DFT results

formula & space group & case & method & index of refraction at λ = 589 nm (HSE06) & birefringence Δn (λ = 589 nm, HSE06 bands) \\
\hline
TiGe2O6 & #136 & wavelength: 589 & HSE06 & 2.11 & 0.137 \\